Calculated properties

compound	symmetry	system	functional	cell volume per atom [Å³ per atom]
ordered Hf<sub>0.4</sub>Zr<sub>0.6</sub>O<sub>2</sub>	I4/mmm, no. 139	under biaxial strain of +1.2% in the (001) plane	DFT (PBEsol)	10.9